[HSE06 hybrid DFT] ZnBeB (F-43m, no. 216): density of states within about 0.2 eV of the Fermi level = 0.234 states/eV per atom, mean Fermi velocity = 11.39 10⁵ m/s
[GGA-PBEsol] CrTa2Ti (P4/mmm, no. 123) (remark: without LO-TO splitting): highest zone-center phonon frequency = 249 cm-1
[HSE06 hybrid DFT] NaLiV2S4 (P-3m1), on the lattice of NaLiTa2S4: lowest optical phonon at the zone centre (negative if imaginary) = 54.48 cm⁻¹
[r²SCAN+SOC] Hf2VPt (P4/mmm): formation energy = -0.5 eV/atom
[r2SCAN meta-GGA] silver aluminum sulfide (P3m1, no. 156), -1.6% (11-20) biaxial strain: energy relative to the unstrained cell = 5.274 meV/atom, mean in-plane stress, positive in tension = -2.912 GPa
[r2SCAN meta-GGA] LuZr3N4 (Pm-3m): Poisson's ratio (Hill average) = 0.219, longitudinal speed of sound in a polycrystal = 7.446 km/s, transverse speed of sound in a polycrystal = 4.467 km/s, elastic Debye temperature = 637.1 K
[MACE-MPA-0 (machine-learned potential)] Sr2PtNi3 (R-3m): bulk modulus = 87 GPa
[r2SCAN meta-GGA] Bi3Y3La3Te2Se (Cm, no. 8), pressurized to 4 GPa: lowest optical phonon at the zone centre (negative if imaginary) = 51.18 cm⁻¹
[r2SCAN meta-GGA] NiRh2LaB (P4/mmm, no. 123): density = 9.278 g/cm³, mean distance to the nearest neighbour = 2.259 Å, lattice constant a = 4.262 Å, lattice constant c = 4.081 Å, mean distance from the La site to its 12 nearest neighbours = 2.972 Å
[r2SCAN meta-GGA] AlIn3N3As (Cm, no. 8) (remark: doubtful: the result may have an error that comes from the set-up or the analysis): mean distance from the In site to its first shell of neighbours = 2.259 Å
[r2SCAN meta-GGA] SnCu3 (P63/mmc, no. 194), strained +0.75% in shear between [1-100] and [11-20] (remark: doubtful): density of states within about 0.2 eV of the Fermi level = 0.280 states/eV per atom
[GFN1-xTB (tight binding)] WMoSe6 (C2/m, no. 12): volume = 21 Å³/atom
[r2SCAN meta-GGA] CsRbAuF6 (Cm), +3% biaxial strain in the (010) plane (remark: doubtful: the average over energy may be far from the value at the Fermi level itself, and can even change the other way): density of states within about 0.2 eV of the Fermi level = 0.602 states/eV per atom
[rVV10] Ti2IClBr4 (Pm, no. 6): formation energy = -1.5 eV/atom
[r2SCAN meta-GGA] CsHSe (R3m, no. 160): volume = 34 Å³/atom
[DFT-LDA] SnWO5 (Amm2) (remark: without LO-TO splitting): highest zone-center phonon frequency = 932 cm-1
[SevenNet-l3i5 (machine-learned potential)] AgLaBaS3 (Cmcm, no. 63) (remark: without LO-TO splitting): highest zone-center phonon frequency = 259 cm-1
[r2SCAN meta-GGA] Pt2Sr3BaI2 (Pm, no. 6): volume = 34 Å³/atom
[HSE06 hybrid DFT] HgBr3 (C2) (remark: doubtful: it relaxed to a cell whose proportions differ from the given one's by over 8%): calculated band gap = 3.2 eV
[rMS-RPBEl] V2Pd2C (R-3m): volume = 12 Å³/atom
[r2SCAN meta-GGA] Al2Pt2VTa (P-4m2, no. 115) (remark: doubtful: the gap is so narrow that the bands may be inverted): hole mass (harmonic mean over directions) = 0.212 m_e
[DFT-LDA] indium(I) selenide (P-3m1, no. 164): density of states within about 0.2 eV of the Fermi level = 0.301 states/eV per atom, mean Fermi velocity = 8.357 10⁵ m/s
[HSE06 hybrid DFT] Ti2HfGeO8 (Cmmm, no. 65): calculated smallest direct gap = 3.454 eV
[GGA-PBEsol] LuNaAs2O6 (R3, no. 146): formation energy = -1.9 eV/atom